Calculated properties

formula & case & method & remark & log₁₀[p_vap(25 °C)/Pa] & log₁₀[p_vap(150 °C)/Pa] & log₁₀[p_vap(200 °C)/Pa] & log₁₀[p_vap(250 °C)/Pa] & sublimation temperature at 1 Torr vapor pressure [K] \\
\hline
solid Zn(tmeda)Cl2 & molecular crystal, space group P21/c, 4 formula units per primitive cell & r2SCAN+rVV10//rev-vdW-DF2 & the same calculation in rev-vdW-DF2 missed its lab check on differences between like compounds; melting and decomposition are ignored & -6.5 & 0.0 & 1.6 & 2.9 & 491 \\